{"compound": "Sn₂NiF₆", "space_group": "#147", "system": "without spin polarization", "method": "rVV10", "average volume per atom [A^3/atom]": 13.6}
{"compound": "Ta₃Pt₂", "space_group": "#139", "method": "DFT (PBEsol)", "average volume per atom [A^3/atom]": 16.7}